Computed values

Calculations on ordered FeCo2Al0.5Ga0.5C (space group I4/mmm) with r2SCAN meta-GGA (remark: doubtful: the cell and its end members may not have kept one structure) yield an energy of mixing from FeCo2AlC and FeCo2GaC in the P4/mmm structure of 1.261 meV/atom.